First-principles data

## Y2Ag2Ga (space group Cmmm)
TM results
DOS within ~0.2 eV of E_F: 0.710 states/eV per atom

## cubic CdCoNiPb (space group F-43m, #216)
DFT-r2SCAN results
DOS within ~0.2 eV of E_F: 0.385 states/eV per atom
average v_F: 5.962 10⁵ m/s
electron spin polarization in an energy window around E_F: -22.15 %
maximum site-projected spin moment: 1.641 μ_B

## trigonal ZrSn2Se4Te2 (space group P3m1, #156), +1.5% biaxial strain in the (0001) plane
r²SCAN-L results
DOS within ~0.2 eV of E_F: 0.102 states/eV per atom

## orthorhombic dititanium nitride (space group Cmcm, #63)
DFT-PBEsol results
DOS within ~0.2 eV of E_F: 0.502 states/eV per atom
polycrystalline shear modulus in the Voigt-Reuss-Hill approximation: 109.3 GPa
Young's modulus E in the Hill approximation: 271.6 GPa
intraband plasma frequency ω_p (isotropic average): 3.826 eV
bulk resistivity × MFP, directional mean: 13.42 10⁻¹⁶ Ω m²
ν (Hill average): 0.243